SiC (P63mc), Ni on Si's site at the C core of the basal 30° Shockley partial, 4H polytype, Burgers vector 1/3⟨1-100⟩, line along ⟨11-20⟩, glide plane (0001), core structure: glide set, with its core atoms paired along the line, one defect per 12.3 Å of line / HSE06 on r2SCAN geometries (remark: not checked against measurements) / ground-state charge of the core-segregated defect with EF at the middle of the band gap -1 e / lowest-formation-energy charge state in the bulk crystal, EF at midgap -1 e / 0/-1 charge-state transition energy at the dislocation core, referenced to the bulk valence band edge 1.18 eV / charge transition level ε(+1/0) in the bulk, relative to the VBM 0.40 eV / charge transition level ε(0/-1) in the bulk, relative to the VBM 0.82 eV / charge transition level ε(-1/-2) in the bulk, relative to the VBM 2.28 eV
extra Na atom in amorphous fluorosilicate glass (SiOF) with 7% F, Fermi energy at midgap / HSE06 on r2SCAN geometries (remark: not checked against measurements; the glass is a bond-switching model) / ground-state charge state 1 e
an extra Na atom in amorphous ZrO2, Fermi level at mid-gap / DD-PBE0 on r2SCAN geometries (remark: not checked against measurements; a learned potential made the glass) / ground-state charge state 1 e
calcium interstitial in amorphous Si3N4, Fermi energy at midgap / HSE06 on r2SCAN geometries (remark: not checked against measurements; a learned potential made the glass; no lower charge was tried; the guest binds to a flaw of the glass in some cells) / ground-state charge state 0.00 e